## dissociative (e,2e) reaction of gas-phase LaCl2(SH) leading to neutral LaCl(SH) and the Cl⁺ ion
CCSD(T)//ωB97X-D3(BJ) results
remark: not checked against measurements
thermodynamic threshold energy at 0 K: 18.21 eV

## the gas-phase dissociative ionization e⁻ + MoO2Cl(OMe) → MoO2(OMe) + Cl⁺ + 2 e⁻
PBE0-D3(BJ)//ωB97X-D3(BJ) results
remark: not checked against measurements
thermodynamic threshold energy at 0 K: 17.27 eV

## gas-phase ion-pair formation e⁻ + Ga(hfac) → Ga⁺ + hfac⁻ + e⁻, hfac: hexafluoroacetylacetonato
r²SCAN-D4//ωB97X-D3(BJ) results
remark: not checked against measurements
thermodynamic threshold energy at 0 K: 6.75 eV

## gas-phase DEA reaction GeH3Br + e⁻ → GeH2Br⁻ + H
PBE0-D3(BJ)//ωB97X-D3(BJ) results
remark: not checked against measurements
thermodynamic threshold energy at 0 K: 1.01 eV